Computed values

Within r2SCAN with HSE06 band edges, a Gd substitutional on Ca (GdCa) in Bi2CaO4 (C2/m, monoclinic) (remark: further charges may be stable; 4f levels left out) is found to have a (+1/0) level relative to the valence band maximum of 2.90 eV and a (+1/0) level's depth below the conduction band minimum of 0.02 eV. A N antisite on the Al site (NAl) in aluminum nitride (AlN) was studied in HSE06 hybrid DFT, where its (+2/+1) level relative to the valence band maximum equals 1.35 eV, its (+2/+1) level's depth below the conduction band minimum equals 4.25 eV, its (+1/0) level relative to the valence band maximum equals 2.37 eV, its (+1/0) level's depth below the conduction band minimum equals 3.23 eV, its (0/−1) level relative to the valence band maximum equals 2.81 eV and its (0/−1) level's depth below the conduction band minimum equals 2.79 eV. A W substitutional on Ta (WTa) in M-terbium tantalate was studied in r2SCAN with HSE06 band edges (remark: further charges may be stable; 4f levels left out), where its (+1/0) level relative to the valence band maximum equals 4.02 eV, its (+1/0) level's depth below the conduction band minimum equals 1.69 eV, its (0/−1) level relative to the valence band maximum equals 4.71 eV, its (0/−1) level's depth below the conduction band minimum equals 0.99 eV, its (−1/−3) level relative to the valence band maximum equals 5.47 eV and its (−1/−3) level's depth below the conduction band minimum equals 0.23 eV. Within r2SCAN with HSE06 band edges, a W substitutional on Ta (WTa) in TaZnO3F (P-1, triclinic) is found to have a (+1/0) level relative to the valence band maximum of 4.26 eV, a (+1/0) level's depth below the conduction band minimum of 1.71 eV, a (0/−1) level relative to the valence band maximum of 5.09 eV, a (0/−1) level's depth below the conduction band minimum of 0.89 eV, a (−1/−3) level relative to the valence band maximum of 5.78 eV and a (−1/−3) level's depth below the conduction band minimum of 0.20 eV. Within HSE06 hybrid DFT, a Ga monovacancy (VGa) in GaPtTa (F-43m, cubic) (remark: further charges may be stable) is found to have a (−2/−3) level relative to the valence band maximum of 1.04 eV and a (−2/−3) level's depth below the conduction band minimum of 0.59 eV. A Fe interstitial (Fe_i) in monoclinic zirconium dioxide was studied in r2SCAN with HSE06 band edges (remark: further charges may be stable), where its (+4/+3) level relative to the valence band maximum equals 0.73 eV. Within DD-RSH-CAM, an O antisite on the Sb site (OSb) in ZnLaSbO (P4/nmm, tetragonal) (remark: further charges may be stable) is found to have a (+1/−1) level relative to the valence band maximum of 0.39 eV and a (+1/−1) level's depth below the conduction band minimum of 0.40 eV. Within DD-RSH-CAM, a Na antisite on the Hg site (NaHg) in HgNa4P2 (R-3m, rhombohedral) (remark: further charges may be stable) is found to have a (0/−1) level relative to the valence band maximum of 0.65 eV and a (0/−1) level's depth below the conduction band minimum of 1.47 eV.